First-principles data

Q: What does r²SCAN ΔSCF on r²SCAN+rVV10 geometries give for a C atom (in C9H22N3, which has no bond to the surface; bonded to 3 N) of reacted N,N'-diisopropyl-N'',N''-dimethylguanidine (turned into C9H22N3 (with H from the slab, with no bond to the surface)) on α-cristobalite SiO₂(101) with 4.9 Q³ silanols/nm² (θ = 0.61 nm⁻²) (remark: not checked against measurements; other products may be lower)?
A: The core-level C 1s binding-energy shift (relative to C bonded to 3 N in gaseous Hguan) is 1.86 eV, the initial-state part of the C 1s shift (relative to C bonded to 3 N in gaseous Hguan) is 2.47 eV and the final-state (screening) part of the C 1s shift (relative to C bonded to 3 N in gaseous Hguan) is -0.61 eV.

Task: estimate the r²SCAN ΔSCF on r²SCAN+rVV10 geometries result for a C atom (bonded to 3 H and S) of intact adsorbed MeSO3H on clean Mo(110) (θ = 0.89 nm⁻²) (remark: not checked against measurements; at best metastable, as a reacted form is lower; the hole is probably overscreened in this small cell; a charge-transfer final state, so the main line may lie higher).
Answer: core-level C 1s binding-energy shift (relative to C bonded to 3 H and S in gaseous MeSO3H, after adding the adsorbate-free surface's work function) -0.21 eV and final-state (screening) part of the C 1s shift (relative to C bonded to 3 H and S in gaseous MeSO3H, after adding the adsorbate-free surface's work function) -1.87 eV

Q: What does HSE06 ΔSCF on r²SCAN+rVV10 geometries give for a C atom (bonded to 3 H and C; one of 2 alike) of intact adsorbed AlMe2(OiPr) on hydroxylated monoclinic HfO2(-111), with 2.3 terminal OH and 2.3 bridging OH per nm² (coverage 0.76 per nm²) (remark: not checked against measurements)?
A: The chemical shift of the C 1s binding energy against C with 3 H and one C as neighbours in the free AlMe2(OiPr) molecule is -0.92 eV.

Q: What does PBEsol ΔSCF on r²SCAN+rVV10 geometries give for a C atom (bonded to H, O and 2 C) of intact adsorbed iPrOH on a-Al₂O₃ functionalized with OH at 7.2 groups/nm² (θ = 0.90 nm⁻²) (remark: not checked against measurements; one small patch, and a learned potential made the glass; the surface is metastable, as it has a lower form)?
A: The core-level C 1s binding-energy shift (relative to C bonded to H, O and 2 C in gaseous iPrOH) is 0.19 eV.

Q: What does PBEsol ΔSCF on r²SCAN+rVV10 geometries give for a C atom (in C6H14NSi; bonded to 3 H and C; one of 4 alike) of reacted SiH3(NiPr2) (split into C6H14NSi (on Ru) and 3 × H (on Ru)) on bare Ru(0001) (coverage 0.99 per nm²) (remark: not checked against measurements; other products may be lower; the hole is probably overscreened in this small cell; a charge-transfer final state, so the main line may lie higher)?
A: The ΔBE(C 1s) vs. C bonded to 3 H and C in SiH₃(NiPr₂)(g) after adding Φ of the adsorbate-free surface is -0.54 eV.

Task: estimate the PBEsol ΔSCF on r²SCAN+rVV10 geometries result for a C atom (bonded to O and 2 C, and to Ir of the surface; C-O 1.39 Å, C-C 1.49 to 1.53 Å, C-surface Ir 2.15 Å) of intact adsorbed hexafluoroacetylacetone (enol) on bare Ir(111) (coverage 0.98 per nm²) (remark: not checked against measurements).
Answer: core-level C 1s binding-energy shift (relative to C bonded to O and 2 C in gaseous Hhfac, 1.23, 1.43 and 1.54 Å from its heavy neighbours, after adding the adsorbate-free surface's work function) -3.19 eV